Computed values

- monoclinic strontium iron tungstate, species: O2, start: crystal: r²SCAN weight fraction released as O₂ in the first step 1.6 %
- Co₂As₂O₇ (cobalt pyroarsenate) in P3: r2SCAN+U weight fraction released as O₂ in the first step 2.8 %
- Ni₃(AsO₄)₂ (nickel arsenate) in R3̄m: r2SCAN+U weight fraction released as O₂ in the first step 4.0 %